Calculated properties

r2SCAN ΔSCF on r2SCAN+rVV10 geometries gives a surface Zn atom (bonded to 2 O and 2 F, and to O of the adsorbate; 1.0 Å below the adsorbate-free surface's top heavy atom) beside intact adsorbed RuO4 on fluorinated wurtzite ZnO(10-10), with 11.9 F per nm² (coverage 0.75 per nm²) (remark: its lab check passed, but had no case like this; the surface is metastable, as it has a lower form) a core-level Zn 2p3/2 binding-energy shift (relative to the substrate's own line) of 0.14 eV, an initial-state part of the Zn 2p3/2 shift (relative to the substrate's own line) of -0.20 eV and a final-state (screening) part of the Zn 2p3/2 shift (relative to the substrate's own line) of 0.34 eV.